- orthorhombic In3Ir2Ca (Cmcm): r²SCAN field gradient Vzz (Ir) -18.4 ×10²¹ V/m², field gradient's asymmetry (Ir) 0.18
- Pm-3m Ti3AlC(100) on Pm-3m CsPbCl3(100): r²SCAN+rVV10 with HSE06 band edges (remark: this method failed a lab check: a barrier's change between two metals on one substrate) electron barrier 0.08 eV
- orthorhombic PtLaGe2 (Immm): r²SCAN field gradient Vzz (Pt) 9.42 ×10²¹ V/m², field gradient's asymmetry (Pt) 0.83
- Bi4Ge3O12 (I-43d), Al on Ge's site, in the growth that favours it most: r²SCAN with HSE06 band edges (remark: further charges may be stable) formation energy with Fermi level at valence band top (charge 0) 1.74 eV, formation energy with Fermi level at valence band top (charge -1) 2.50 eV